Computed values

compound, system, functional, remark, minimum C-Ni distance from the solute [Å], minimum C-Ta distance from the solute [Å], minimum C-Si distance from the solute [Å], q_Bader of the C solute [e], V_Voronoi of the C solute [Å3]
"Si-site C at the coincidence heterointerface of NiSi2(111) (Si termination) with TaN(0001) (WC prototype, Ta termination)", "minimum-energy site, areal solute density 1/0.88 nm⁻², commensurate 7:12 surface cells, θ = 10.9°, ε(TaN) = -1%, -1%", DFT-r2SCAN, "an idealized interface, with no sites tried inside the TaN", 2.13, 2.15, 2.19, -1.49, 11.6